We ran DFT (r2SCAN) on C in Si(001) under Bi at Δμ = −0.89 eV and found that its surface free energy is 1.40 J/m², its average surface stress τ_avg is 0.0767 N/m, its distance from a phase boundary is 0.095 eV and its seg. energy is -0.395 eV.